the aqueous Ti(OH)$_3$-OTi(OH)$_3$ + NH$_3$ reaction (Ti–O cleavage, TiO$_2$ cluster model) (3 further explicit waters, etchant at 1 mol/L, a path on which the metal first binds the new group) was studied in ωB97M-V/C-PCM//B3LYP-D4 (remark: this method missed its lab check; B3LYP-D4 and ωB97M-V disagree, so the saddle may be misplaced; the metal has fewer neighbors than in many solids, so may react far more easily than its film; the metal may hold too few waters; ωB97M-V's barriers on metals are below measured ones; forms with a further bridge, which can be much lower, were left out), where its Gibbs free energy barrier at 25 °C (largest rise from the reactants or any preceding minimum) equals 41.1 kJ/mol and its base-10 logarithm of the per-bond Eyring rate in s⁻¹ at 25 °C and an etchant concentration of 1 mol L⁻¹ equals 5.6.

Within r2SCAN-D4/SMD//B3LYP-D4, Zn(OH)(H$_2$O)$_2$–SeH + H$_3$O⁺(aq) (Zn–Se acid hydrolysis, ZnSe cluster model) (3 further explicit waters, etchant at 1 mol/L, hydrolysis) (remark: this method missed its lab check; the metal has fewer neighbors than in many solids, so may react far more easily than its film; the metal may hold too few waters; ωB97M-V's barriers on metals are below measured ones) is found to have a Gibbs free energy barrier at 25 °C (largest rise from the reactants or any preceding minimum) of 47.7 kJ/mol and a base-10 logarithm of the per-bond Eyring rate in s⁻¹ at 25 °C and an etchant concentration of 1 mol L⁻¹ of 4.4.

Within ωB97M-V/SMD//B3LYP-D4, the aqueous SiF$_3$-NHSi(CH$_3$)$_3$ + HF reaction (Si–N cleavage, SiCN cluster model) (3 further explicit waters, etchant at 1 mol/L, associative path) (remark: this method missed its lab check; ωB97M-V's Si-N barriers are far below those from measured etch rates) is found to have a Gibbs free energy barrier at 25 °C (largest rise from the reactants or any preceding minimum) of 66.9 kJ/mol and a base-10 logarithm of the per-bond Eyring rate in s⁻¹ at 25 °C and an etchant concentration of 1 mol L⁻¹ of 1.1.

the aqueous oxidation of the Si-Si bond of Si(OH)2-Si on an edge of a ten-atom cage cut from silicon and capped with H, as on a (100) face (a cluster model of silicon) by H2O2 with HCl (3 further explicit waters, etchant at 1 mol/L, its parts already together, an alternative to the lowest path found, multistep oxidation) was studied in PBE0-D3(BJ)/SMD//B3LYP-D4 (remark: this method missed its lab check), where its Gibbs free energy barrier at 25 °C (largest rise from the reactants or any preceding minimum) equals 90.4 kJ/mol.

Within LC-ωPBE-D3(BJ)/SMD//B3LYP-D4, the aqueous cleavage of the Ti-N bond of Ti(NH2)3-NHTi(NH2)3 (a cluster model of a nitrogen-rich nitride of Ti) by HO2⁻ (keeping its O-O bond) (3 further explicit waters, etchant at 1 mol/L, a path on which the metal first binds the new group) (remark: this method missed its lab check; the metal has fewer neighbors than in many solids, so may react far more easily than its film; the metal may hold too few waters; ωB97M-V's barriers on metals are below measured ones; forms with a further bridge, which can be much lower, were left out) is found to have a Gibbs free energy barrier at 25 °C (largest rise from the reactants or any preceding minimum) of 45.8 kJ/mol and a base-10 logarithm of the per-bond Eyring rate in s⁻¹ at 25 °C and an etchant concentration of 1 mol L⁻¹ of 4.8.

Within PBE0-D3(BJ)/SMD//B3LYP-D4, the aqueous Zr(OH)$_3$-OZr(OH)$_3$ + HF reaction (Zr–O cleavage, ZrO$_2$ cluster model) (6 further explicit waters, etchant at 1 mol/L, a second alternative to the lowest path found, a path on which the metal first binds the new group) (remark: this method missed its lab check; the metal has fewer neighbors than in many solids, so may react far more easily than its film; the metal may hold too few waters; ωB97M-V's barriers on metals are below measured ones; forms with a further bridge, which can be much lower, were left out) is found to have a Gibbs free energy barrier at 25 °C (largest rise from the reactants or any preceding minimum) of 46.1 kJ/mol.

Within LC-ωPBE-D3(BJ)/SMD//B3LYP-D4, the aqueous cleavage of the Al-P bond of Al(OH)2(H2O)-PH2 (a cluster model of AlP) by HCl (3 further explicit waters, etchant at 1 mol/L, its parts already together, an alternative to the lowest path found, a path on which the metal first binds the new group) (remark: this method missed its lab check; the metal has fewer neighbors than in many solids, so may react far more easily than its film; the metal may hold too few waters; ωB97M-V's barriers on metals are below measured ones) is found to have a Gibbs free energy barrier at 25 °C (largest rise from the reactants or any preceding minimum) of 43.4 kJ/mol.

aq. H$_2$O$_2$ oxidation of SiH$_2$(GeH$_3$)-GeH$_3$ (Si-Ge bond, SiGe cluster model) (4 further explicit waters, etchant at 1 mol/L, an alternative to the lowest path found, multistep oxidation) was studied in r2SCAN-D4/SMD//B3LYP-D4 (remark: this method missed its lab check; ωB97M-V's barriers for Ge and SiGe are far above those from measured etch rates), where its Gibbs free energy barrier at 25 °C (largest rise from the reactants or any preceding minimum) equals 91.9 kJ/mol.

the aqueous SiF$_3$-OSiH$_3$ + HF reaction (Si–O cleavage, SiO$_2$ cluster model) (1 further explicit water, etchant at 1 mol/L, associative path) was studied in DLPNO-CCSD(T)/CBS//B3LYP-D4 plus ωB97M-V/SMD solvation (remark: this method missed its lab check), where its Gibbs free energy barrier at 25 °C (largest rise from the reactants or any preceding minimum) equals 68.1 kJ/mol and its base-10 logarithm of the per-bond Eyring rate in s⁻¹ at 25 °C and an etchant concentration of 1 mol L⁻¹ equals 0.9.

Within LC-ωPBE-D3(BJ)/SMD//B3LYP-D4, the aqueous cleavage of the Si-B bond of SiH2(OH)-BH3⁻ (a cluster model of boron-doped silicon) by water (helped by NH3) (3 further explicit waters, etchant at 1 mol/L, direct path with no adduct) (remark: this method missed its lab check) is found to have a Gibbs free energy barrier at 25 °C (largest rise from the reactants or any preceding minimum) of 141.8 kJ/mol and a base-10 logarithm of the per-bond Eyring rate in s⁻¹ at 25 °C and an etchant concentration of 1 mol L⁻¹ of -12.0.

Within ωB97M-V/SMD//B3LYP-D4, the aqueous reaction of Br$_2$ with GeH$_2$(GeH$_3$)-GeH$_3$ (a model cluster for germanium) that oxidizes the Ge–Ge bond (3 further explicit waters, etchant at 1 mol/L, one-step oxidation) (remark: this method missed its lab check; ωB97M-V's barriers for Ge and SiGe are far above those from measured etch rates) is found to have a Gibbs free energy barrier at 25 °C (largest rise from the reactants or any preceding minimum) of 103.8 kJ/mol, a base-10 logarithm of the per-bond Eyring rate in s⁻¹ at 25 °C and an etchant concentration of 1 mol L⁻¹ of -5.4 and a log_10 of the per-bond second-order Eyring rate constant (M⁻¹ s⁻¹) at 25 °C in the dilute limit of -5.4.

the aqueous cleavage of the Si-O bond of Si((CH2)3NH2)(OH)2-OSiH3 (a cluster model of a low-k film or a silane's monolayer) by acid hydrolysis with H3O⁺ (3 further explicit waters, etchant at 1 mol/L, associative path) was studied in ωB97M-V/C-PCM//B3LYP-D4 (remark: this method missed its lab check), where its Gibbs free energy barrier at 25 °C (largest rise from the reactants or any preceding minimum) equals 101.8 kJ/mol and its base-10 logarithm of the per-bond Eyring rate in s⁻¹ at 25 °C and an etchant concentration of 1 mol L⁻¹ equals -5.0.

the aqueous oxidation of the Si-Si bond of Si(SiH3)F2-SiH3 (a cluster model of silicon) by H2O2 (6 further explicit waters, etchant at 1 mol/L, multistep oxidation) was studied in PBE0-D3(BJ)/SMD//B3LYP-D4 (remark: this method missed its lab check), where its Gibbs free energy barrier at 25 °C (largest rise from the reactants or any preceding minimum) equals 49.7 kJ/mol and its base-10 logarithm of the per-bond Eyring rate in s⁻¹ at 25 °C and an etchant concentration of 1 mol L⁻¹ equals 4.1.

Within PBE0-D3(BJ)/SMD//B3LYP-D4, the Si-Si cleavage reaction between F⁻(aq) and the SiH$_2$(SiH$_3$)-SiH$_3$ cluster model of silicon (6 further explicit waters, etchant at 1 mol/L, associative path) (remark: this method missed its lab check) is found to have a Gibbs free energy barrier at 25 °C (largest rise from the reactants or any preceding minimum) of 108.9 kJ/mol and a base-10 logarithm of the per-bond Eyring rate in s⁻¹ at 25 °C and an etchant concentration of 1 mol L⁻¹ of -6.3.

Within r2SCAN-D4/SMD//B3LYP-D4, the Si-N cleavage reaction in silicon nitride wet etching by aqueous H$_2$F$_3$⁻ (model cluster Si(NH$_2$)(OH)$_2$-NH$_2$) (3 further explicit waters, etchant at 1 mol/L, associative path) (remark: this method missed its lab check; ωB97M-V's Si-N barriers are far below those from measured etch rates) is found to have a Gibbs free energy barrier at 25 °C (largest rise from the reactants or any preceding minimum) of 33.3 kJ/mol and a base-10 logarithm of the per-bond Eyring rate in s⁻¹ at 25 °C and an etchant concentration of 1 mol L⁻¹ of 7.0.

Within r2SCAN-D4/SMD//B3LYP-D4, the aqueous cleavage of the Si-O bond of Si(OH)3-OPO(OH)2 (a cluster model of phosphosilicate glass) by HF with H3PO4 (3 further explicit waters, etchant at 1 mol/L, its parts already together, associative path) (remark: this method missed its lab check) is found to have a Gibbs free energy barrier at 25 °C (largest rise from the reactants or any preceding minimum) of 38.0 kJ/mol and a log10 of the Eyring rate constant per bond (s⁻¹) at 25 °C and 1 M preassociated etchant of 6.1.